Computed values

NiGeO3 (R-3), (0001) surface, 9.1 Å film
functional: DFT-r2SCAN
ionization potential: 5.4 eV

epsilon-In2S3, (10-10) surface, 7.6 Å film
functional: DFT-HSE06
ionization potential: 7.1 eV

InGa2P2Sb (Cm), (010) surface, 6.2 Å film
functional: PBEsol+D3
ionization potential: 5.2 eV

MgCd4SeTe4 (Cm), (010) surface, 9.1 Å film
functional: DFT-HSE06
ionization potential: 6.0 eV

Bi2Se3 (P2_1/m), (100) surface, 21.7 Å film
functional: HSEsol
ionization potential: 6.1 eV

ZrPdGe (P2_1/m), (010) surface, 3.9 Å film
functional: DFT-r2SCAN
ionization potential: 4.6 eV

K2AgVS4 (Fddd), (010) surface, 12.8 Å film
functional: DFT-HSE06
ionization potential: 5.4 eV

Al2S3, two-dimensional (2D) nanosheet
functional: HISS
ionization potential: 8.0 eV

SrScCuSSe2 (Cmcm), (110) surface, 7.5 Å film
functional: DFT-PBEsol
ionization potential: 4.8 eV

RbCdInCl6 (P312), (11-20) surface, 6.7 Å film
functional: HISS
ionization potential: 9.0 eV

Rb2LiRhH6 (P-3m1), (11-20) surface, 11.8 Å film
functional: DFT-PBEsol
ionization potential: 4.3 eV

BeCdZnTe3 (P3m1), (11-20) surface, 8.5 Å film
functional: mBEEF
ionization potential: 5.7 eV

GdLuO3 (Pnma), (001) surface, 5.6 Å film
functional: HISS
ionization potential: 6.9 eV

CaMgP (I4/mmm), (100) surface, 8.2 Å film
functional: DFT (LDA)
ionization potential: 3.4 eV

Ga6Te5Se, sheet
functional: DFT-HSE06
remark: doubtful
ionization potential: 5.5 eV

FrK2CrO4 (I-42m), (100) surface, 12.7 Å film
functional: DFT-r2SCAN
ionization potential: 2.8 eV